A surface Zn atom (bonded to 3 O, and to Cl of the adsorbate; level with the adsorbate-free surface's top heavy atom) beside reacted SiMe3Cl (split into C3H9Si (on O) and Cl (on Zn)) on bare wurtzite ZnO(10-10) (coverage 0.75 per nm²) was studied in HSE06 ΔSCF on r²SCAN+rVV10 geometries (remark: its lab check passed, but had no case like this; other products may be lower), where its binding energy offset of the zinc 2p3/2 photoemission peak from the substrate's own peak equals 0.30 eV.